Pt(111) slab with a p(2×2) array of O adatoms in threefold fcc positions (¼ monolayer), surface O atom (bonded to 2 Pt, and to Ru of the adsorbate; 0.3 Å above the adsorbate-free surface's top heavy atom) beside the adsorbed product of the step Ru(dmbd)(CO)3 → Ru(dmbd)(CO)2* + CO* (dmbd = 2,3-dimethylbutadiene), surface coverage 0.94 nm⁻²
functional: r2SCAN+rVV10
remark: the program warned about the relaxation's electronic state; the product may have lower forms
smallest bonded O–Pt distance: 2.02 angstrom
distance from O to its farthest bonded Pt neighbor: 2.03 angstrom
surface–adsorbate O–Ru bond length: 2.10 angstrom